Computed values

| compound | symmetry | system | method | remark | result |
|---|---|---|---|---|---|
| Au4 Ba2 Ge3 Mg1 | P-4m2 | neutral Mg self-interstitial (Mg_{i}), simulation box of 30 atoms | DFT (PBEsol) | - | density of states within about 0.4 eV of the Fermi level 0.393 states/eV per atom |
| C1 Ge1 Hf3 N1 | P-3m1 | As substitutional on Ge (AsGe), on 1 of 6 sublattice sites | r2SCAN meta-GGA | - | density of states within about 0.4 eV of the Fermi level 0.329 states/eV per atom |
| La1 Mn7 O12 | Im-3 | Co substitutional on Mn (CoMn) (4-fold site), on 1 of 14 sublattice sites | DFT (PBEsol) | - | density of states within about 0.4 eV of the Fermi level 0.446 states/eV per atom; spin polarisation near the Fermi level -20.66 %; net spin moment of the cell 50.66 μB; largest spin moment on one atom 3.445 μB |
| ScRu2CoGa4 | R-3m | Fe substituting for Co, 1 in 4 | DFT (PBEsol) | - | density of states within about 0.4 eV of the Fermi level 0.525 states/eV per atom |
| Ca2 Ga4 Ni1 Rh3 | P-4m2 | neutral Ga-on-Ca antisite (GaCa), simulation box of 30 atoms | r2SCAN meta-GGA | - | density of states within about 0.4 eV of the Fermi level 0.393 states/eV per atom |
| Sb1 Sc4 Te4 | C2/m | - | MVS | - | density of states within about 0.4 eV of the Fermi level 0.373 states/eV per atom |
| Cu2 Ge1 Se1 Te2 | Cmc21 | neutral Te monovacancy (VTe), simulation box of 36 atoms | DFT (PBEsol) | doubtful: it relaxed to a cell whose proportions differ from the given one's by over 8% | density of states within about 0.4 eV of the Fermi level 0.278 states/eV per atom |
| Ni7 Ti6 | R-3m | neutral Ni monovacancy (VNi) (6-fold site), simulation box of 52 atoms | GAM | - | density of states within about 0.4 eV of the Fermi level 1.233 states/eV per atom |
| Cr2 Nb1 W1 | P4/mmm | Hf substitutional on W (HfW), on 1 of 8 sublattice sites | DFT-LDA | - | density of states within about 0.4 eV of the Fermi level 0.734 states/eV per atom |
| Ge6 Ir7 Mn4 | Im-3m | Cu substitutional on Ir (CuIr) (6-fold site), on 1 of 14 sublattice sites | HSE06 hybrid DFT | not the ground state | density of states within about 0.4 eV of the Fermi level 0.219 states/eV per atom; spin polarisation near the Fermi level 35.92 %; net spin moment of the cell 39.77 μB; largest spin moment on one atom 4.483 μB |
| C8 Nb1 Ta7 | R-3m | - | r²SCAN-L | - | density of states within about 0.4 eV of the Fermi level 0.321 states/eV per atom |
| Au2 Cu1 Pd5 | Pbam | neutral Pd monovacancy (VPd) (site 1 of 3), simulation box of 32 atoms | HSE06 hybrid DFT | - | density of states within about 0.4 eV of the Fermi level 0.609 states/eV per atom |
| MgSc3N | P1 | S substituting for N (site 2 of 2), 1 in 6 | r2SCAN meta-GGA | - | density of states within about 0.4 eV of the Fermi level 0.854 states/eV per atom |
| Au1 Bi1 Mg1 Te3 | P21/m | - | r2SCAN meta-GGA | - | density of states within about 0.4 eV of the Fermi level 0.238 states/eV per atom; shear modulus (Hill average) 12.83 GPa; Young's modulus (Hill average) 33.67 GPa; Poisson's ratio (Hill average) 0.312; longitudinal speed of sound in a polycrystal 2.511 km/s; transverse speed of sound in a polycrystal 1.312 km/s |
| L12 PtNi3 | Pm-3m | Ta substituting for Ni, 1 in 24 | r²SCAN+rVV10 | - | density of states within about 0.4 eV of the Fermi level 1.091 states/eV per atom; spin polarisation near the Fermi level -68.57 %; net spin moment of the cell 19.93 μB; largest spin moment on one atom 0.958 μB |
| Ir2 La5 Sb1 | Fmmm | In substitutional on Sb (InSb), on 1 of 4 sublattice sites | HSE06 hybrid DFT | - | density of states within about 0.4 eV of the Fermi level 0.757 states/eV per atom |
| Au3 Cu8 | C2/m | - | r²SCAN+SOC | - | density of states within about 0.4 eV of the Fermi level 0.289 states/eV per atom |
| TiAl3-type Pd3In | - | W substitutional on In (WIn), on 1 of 8 sublattice sites | r2SCAN meta-GGA | - | density of states within about 0.4 eV of the Fermi level 0.459 states/eV per atom |
| La8Bi3Te4Se | R-3m | Sb substituting for Bi, 1 in 6 | DFT (PBEsol) | - | density of states within about 0.4 eV of the Fermi level 0.552 states/eV per atom |
| CoAl3 | P42/mnm | neutral Al-on-Co antisite, 32-atom cell | DFT-LDA | - | density of states within about 0.4 eV of the Fermi level 0.377 states/eV per atom |
| Ag6 Al1 In1 | P4/mmm | - | HISS | - | density of states within about 0.4 eV of the Fermi level 0.256 states/eV per atom |
| Fe3Ge | Pm-3m | Re substituting for Fe, 8.33% Re | HSE06 hybrid DFT | - | density of states within about 0.4 eV of the Fermi level 0.268 states/eV per atom; spin polarisation near the Fermi level -15.60 %; net spin moment of the cell 31.3 μB; largest spin moment on one atom 3.061 μB |
| Bi3 Hf1 | Cmcm | - | HSE06 hybrid DFT | - | density of states within about 0.4 eV of the Fermi level 0.450 states/eV per atom; shear modulus (Hill average) 28.60 GPa; Young's modulus (Hill average) 74.44 GPa; Poisson's ratio (Hill average) 0.301; longitudinal speed of sound in a polycrystal 2.887 km/s; transverse speed of sound in a polycrystal 1.539 km/s |
| Rh3Bi2S2 | R-3m | - | r2SCAN meta-GGA | - | density of states within about 0.4 eV of the Fermi level 0.515 states/eV per atom |